triclinic Ra2CuMn(P2O7)2 (P1, triclinic) by r²SCAN+U → nearest neighbours (P–O) 1.49 Å, nearest neighbours (Cu–O) 1.95 Å, nearest neighbours (Mn–O) 2.06 Å, nearest neighbours (Ra–O) 2.80 Å
monoclinic titanium(II) oxide (Cm, monoclinic) by DFT-HSE06 → calculated band gap 0.0 eV
orthorhombic Y2Ir2Al (Immm, orthorhombic) by DFT-r2SCAN → absorption of a small sphere in water (400 to 700 nm) 15 μm²/μm³, absorption of a small sphere in water (700 to 1350 nm) 5.7 μm²/μm³
tetragonal Ba2BiSb2 (P4/mbm, tetragonal) by r²SCAN+rVV10 → colour CIELAB (L*) 73, colour CIELAB (a*) 1, colour CIELAB (b*) 4, colour CIELAB (C*) 4